crystal & space group & case & functional & remark & result \\
\hline
the second transition state in the aqueous cleavage of the Si-O bond of SiH-O at a corner of the cage Si4O6, whose other corners bear H (a cluster model of hydrogen silsesquioxane) by F⁻ & - & 3 further explicit waters, etchant at 1 mol/L, associative path; at this point: Si-O breaks & ωB97M-V/SMD//B3LYP-D4 & - & Si-O WBO (bond to leaving group) 0.25; intrinsic atomic orbital partial charge on the central silicon atom 1.66 e; IAO atomic charge on the departing O atom -1.02 e \\
monoclinic HfO2 & P21/c & interstitial O, charge -1, spin 1/2, about C1 symmetry, nucleus: Hf with 8 O at 2.06 to 2.31 Å, 2.1 Å from the atom with the most spin & PBEsol on HSE06 geometries & this charge is never the stable one & Voronoi atomic spin population ρ -0.011 electrons \\